First-principles data

Task: estimate the r2SCAN+rVV10 result for one Cs atom on free-standing graphene with a 21.8° tilt boundary of pentagons and heptagons (at the transition state for passing through) (remark: the spin state depends on the k-mesh).
Answer: Hirshfeld magnetic moment of Cs 0.28 μ_B and total magnetization 2.06 μ_B